r2SCAN meta-GGA gives a Zn atom (bonded to 4 O; 2.97 Å from the defect) at an O vacancy (charge 0; the missing O was bonded to 2 In and 1 Ga; nearest metals In at 1.5 Å, Ga at 1.9 Å, Zn at 3.0 Å, In at 3.1 Å and Ga at 3.4 Å) in low-density amorphous InGaZnO4 (4.75 g/cm³) (remark: such values missed their lab check; a learned potential made the glass; includes a lasting rearrangement of the glass) a ⁶⁷Zn quadrupole coupling C_Q (eQV_zz/h) of 21.1 MHz and an EFG asymmetry parameter η of 0.80.
HSE06 on r2SCAN geometries predicts that a Zn atom (bonded to 4 O; 3.62 Å from the defect) at an O vacancy holding one H (charge -1; as H on metal; the missing O was bonded to 3 In and 1 Zn; nearest metals In at 1.7 Å, Zn at 2.0 Å, Zn at 2.2 Å, Zn at 2.7 Å and Zn at 3.0 Å) in amorphous In-Zn oxide (In:Zn = 1:3) (remark: such values missed their lab check; a learned potential made the glass; it may ionize in a larger cell; metals trap two of the electrons, and in HSE06 such forms are almost never as stable as charge +1) has a ⁶⁷Zn quadrupole coupling C_Q (eQV_zz/h) of 13.4 MHz.
r2SCAN meta-GGA predicts that a Zn atom (bonded to 4 O; 2.63 Å from the defect) at interstitial H (charge -1; as a hydroxyl; nearest metals Zn at 2.5 Å, Zn at 2.5 Å, Zn at 2.5 Å, Zn at 2.6 Å and Zn at 3.1 Å) in amorphous In-Ga-Zn oxide (In:Ga:Zn = 1:1:4) (remark: such values missed their lab check; a learned potential made the glass; metals trap two of the electrons, and in HSE06 such forms are almost never as stable as charge +1; the sign means little, as η is near 1) has a ⁶⁷Zn quadrupole coupling C_Q (eQV_zz/h) of 20.3 MHz and an EFG asymmetry parameter η of 0.94.
r2SCAN meta-GGA gives a Zn atom (bonded to 4 O; 3.21 Å from the defect) at an O vacancy (charge +2; the missing O was bonded to 2 In and 2 Zn; nearest metals In at 2.0 Å, In at 2.2 Å, Zn at 2.7 Å, Zn at 3.2 Å and Zn at 3.7 Å) in amorphous indium gallium zinc oxide with an atomic ratio of In:Ga:Zn = 1:3:2 (remark: such values missed their lab check; a learned potential made the glass) a ⁶⁷Zn quadrupole coupling C_Q (eQV_zz/h) of 30.6 MHz and an EFG asymmetry parameter η of 0.70.
HSE06 on r2SCAN geometries gives a Zn atom (bonded to 4 O; 2.97 Å from the defect) at an O vacancy (charge 0; the missing O was bonded to 2 In and 2 Zn; nearest metals Zn at 1.7 Å, In at 1.7 Å, In at 2.3 Å, Zn at 3.0 Å and Ga at 3.5 Å) in amorphous indium gallium zinc oxide with an atomic ratio of In:Ga:Zn = 1:1:2 (remark: such values missed their lab check; a learned potential made the glass; the structure isn't a minimum in HSE06) a ⁶⁷Zn quadrupole coupling C_Q (eQV_zz/h) of 37.2 MHz.
r2SCAN meta-GGA predicts that a Zn atom (bonded to 3 O and 1 H; to 4 O without the defect; 1.74 Å from the defect) at an O vacancy holding one H (charge -1; as H on metal; the missing O was bonded to 1 In, 1 Ga and 2 Zn; nearest metals Ga at 1.5 Å, In at 1.9 Å, Zn at 2.2 Å, In at 3.0 Å and In at 3.6 Å) in amorphous In-Ga-Zn oxide (In:Ga:Zn = 2:1:2) (remark: such values missed their lab check; a learned potential made the glass; metals trap two of the electrons, and in HSE06 such forms are almost never as stable as charge +1) has a ⁶⁷Zn quadrupole coupling C_Q (eQV_zz/h) of 34.6 MHz and an EFG asymmetry parameter η of 0.12.
LAK on r2SCAN geometries gives a Zn atom (bonded to 5 O; 3.11 Å from the defect) at an O vacancy (charge +2; the missing O was bonded to 2 In and 2 Zn; nearest metals Zn at 2.5 Å, Zn at 2.5 Å, In at 2.5 Å, In at 3.0 Å and Zn at 3.1 Å) in amorphous indium gallium zinc oxide with an atomic ratio of In:Ga:Zn = 2:1:3 (remark: such values missed their lab check; a learned potential made the glass) a ⁶⁷Zn quadrupole coupling C_Q (eQV_zz/h) of 15.0 MHz.
HSE06 on r2SCAN geometries predicts that a Zn atom (bonded to 5 O; 3.44 Å from the defect) at interstitial H (charge -1; as H on metal; nearest metals Zn at 1.7 Å, Zn at 1.9 Å, In at 2.5 Å, Zn at 2.6 Å and Zn at 2.7 Å) in amorphous In-Zn mixed oxide with a molar In-to-Zn ratio of 1:5 (remark: such values missed their lab check; a learned potential made the glass; usually not the lowest form at this charge) has a ⁶⁷Zn quadrupole coupling C_Q (eQV_zz/h) of 20.4 MHz.
HSE06 on r2SCAN geometries gives a Zn atom (bonded to 5 O; 3.89 Å from the defect) at interstitial H (charge -1; as H on metal; nearest metals Zn at 1.7 Å, Zn at 1.7 Å, Zn at 2.9 Å, Ga at 3.0 Å and Zn at 3.3 Å) in amorphous indium gallium zinc oxide with an atomic ratio of In:Ga:Zn = 1:3:6 (remark: such values missed their lab check; a learned potential made the glass; usually not the lowest form at this charge; includes a lasting rearrangement of the glass) a ⁶⁷Zn quadrupole coupling C_Q (eQV_zz/h) of 8.2 MHz.
HSE06 on r2SCAN geometries gives a Zn atom (bonded to 3 O; 2.81 Å from the defect) at an O vacancy (charge 0; the missing O was bonded to 1 Ga and 2 Zn; nearest metals Ga at 1.6 Å, Zn at 1.7 Å, Zn at 2.4 Å, Zn at 2.8 Å and Zn at 2.8 Å) in amorphous Ga-Zn mixed oxide with a molar Ga-to-Zn ratio of 1:5 (remark: such values missed their lab check; a learned potential made the glass) a ⁶⁷Zn quadrupole coupling C_Q (eQV_zz/h) of 50.0 MHz.
HSE06 on r2SCAN geometries gives a Zn atom (bonded to 4 O at 1.94 to 2.03 Å) in amorphous Ga-Zn mixed oxide with a molar Ga-to-Zn ratio of 1:1 (defect-free, quenched sample 1) (remark: such values missed their lab check; a learned potential made the glass; the sign means little, as η is near 1) a ⁶⁷Zn quadrupole coupling C_Q (eQV_zz/h) of -17.9 MHz.
LAK on r2SCAN geometries gives a Zn atom (bonded to 4 O; 3.53 Å from the defect) at an O vacancy holding two H (charge +2; as one H on metal and a hydroxyl; the missing O was bonded to 2 In and 1 Ga; nearest metals Ga at 1.7 Å, In at 2.1 Å, Zn at 3.2 Å, In at 3.3 Å and Zn at 3.4 Å) in amorphous indium gallium zinc oxide with an atomic ratio of In:Ga:Zn = 5:1:6 (remark: such values missed their lab check; a learned potential made the glass) a ⁶⁷Zn quadrupole coupling C_Q (eQV_zz/h) of 19.4 MHz.